Calculated properties

Crystal  Case  Functional  Remark  Activation barrier relative to the adsorbed reactants [eV]  Barrier height relative to the separated reactants [eV]  Activation energy of the reverse reaction starting from the adsorbed products [eV]
SiO2 (amorphous, free surface OH: 1.4 nm⁻²)  etch step (*O)3Si(OH) + H2O(g) + H2O(g) → (*O)2Si(OH)2 + *OH + H2O(g) (H2O breaking the Si-O back bond, with a second H2O as the proton's relay), at the Si that starts bonded to O at 1.62, O at 1.64, O at 1.64 and O at 1.66 Å, whose 1.66 Å bond breaks, 1.45 nm² cell  r²SCAN+rVV10  this method missed its lab check on barriers; a higher saddle may lie on the way; one patch of a glass that a learned potential made; one site of one small amorphous model; the barrier may be largely the molecule's release from another site; the surface is metastable, as it has a lower form  1.51  -0.49  2.01